Q: What does DFT (PBEsol) give for Zn₃MgSe₃Te [No. 8]?
A: The bulk modulus is 55 GPa.

Task: estimate the PET-OMat-S (machine-learned potential) result for Zn₂AuMg [No. 119].
Answer: bulk modulus 79 GPa

Task: estimate the PET-OMat-S (machine-learned potential) result for Al₇Ru [No. 69].
Answer: bulk modulus 108 GPa

Q: What does DFT (PBEsol) give for Cu₆AgSi [No. 187]?
A: The bulk modulus is 161 GPa.